compound, symmetry, system, functional, remark, quadrupole coupling eQVzz/h of ¹⁷O [MHz], net spin on the atom (in its Voronoi cell) [electrons]
monoclinic ZrO2, P21/c, "defect pair of a Ge dopant on a Zr site and a Si dopant on a Zr site, charge -1, spin 1/2, about C1 symmetry, nucleus: O with 3 Zr at 2.15 to 2.29 Å and 1 Ge at 2.36 Å, 2.36 Å from the atom with the most spin", r2SCAN on HSE06 geometries, this charge is never the stable one, 1.05, 0.099